DFT results

K2CoPdF6 (P4/mmm) by r2SCAN linear response, mean field => mean-field Néel temperature by linear response 863 K
mercury manganese telluride (HgMn$_{4}$Te$_{4}$) (I4/mmm), transition: Néel by r2SCAN linear response, mean field => mean-field Néel temperature by linear response 1021 K
thallium palladium bromide (TlPdBr$_{3}$) (Cmcm), transition: Néel by r2SCAN linear response, mean field => mean-field Néel temperature by linear response 421 K
lithium iridium oxide (Li$_{4}$IrO$_{4}$) (Pmmm), transition: Néel by r2SCAN linear response, mean field => mean-field Néel temperature by linear response 712 K
Ba$_{6}$Mn$_{2}$PdTe$_{3}$O$_{18}$ (P-3m1), transition: Néel by r2SCAN+U linear response => mean-field Néel temperature by linear response 207 K, Curie-Weiss temperature by linear response -206 K, magnon bandwidth by linear response 116 meV, magnon speed by linear response 13.0 km/s
Fe$_{2}$O(PO$_{4}$) (C2/c), transition: Néel by PBE+U linear response, mean field => mean-field Néel temperature by linear response 456 K
lanthanum nickel oxide (La$_{2}$NiO$_{4}$) (I4/mmm), transition: Néel by r2SCAN linear response, mean field => mean-field Néel temperature by linear response 595 K
Nd$_{2}$CrN$_{2}$S (Pmmn) by r2SCAN linear response, mean field => mean-field Néel temperature by linear response 1039 K
ZnVBrCl$_{3}$ (Pmc2$_{1}$) by r2SCAN linear response, mean field => mean-field Néel temperature by linear response 559 K
barium monoferrite (P6$_{3}$22) by r2SCAN linear response, mean field => mean-field Néel temperature by linear response 1669 K
potassium lutetium cobalt oxide (KLuCo$_{2}$O$_{5}$) (P4/mmm) by r2SCAN linear response, mean field => mean-field Néel temperature by linear response 1556 K
indium titanium chloride (InTiCl$_{3}$) (C2/c) by r2SCAN linear response, mean field => mean-field Néel temperature by linear response 532 K